Computed values

Q: What does rev-vdW-DF2 give for the TS for C penetration into the Si/Ti-terminated TiSi(210) surface (axes b < c < a, 1.0 C atoms/nm², between its most stable site on the surface and that up to 2.15 Å deep)?
A: The height of C above the clean surface's top atoms is -0.43 Å, the distance from C to the nearest Si is 1.91 Å, the distance from C to the nearest Ti is 1.94 Å and the Bader charge of C is -1.98 e.